First-principles data

PBEsol+D3(BJ) run on Ga3N2As (P3m1), +1% biaxial strain in the (10-10) plane finished: calculated band-gap energy = 0.00 eV
HSEsol run on SnGeSeTe (Pmc21, #26) finished: calculated min. direct gap = 0.958 eV
LDA run on 2H-vanadium ditelluride finished: average DOS within approximately ±0.2 eV of the Fermi level = 0.785 states/eV per atom, near-EF spin polarization = -15.14 %, maximum local spin moment = 0.581 Bohr magnetons
AM05 run on Hg3CdSe2Te2 (Pmm2) finished: formation energy from the elements = -0.28 eV/atom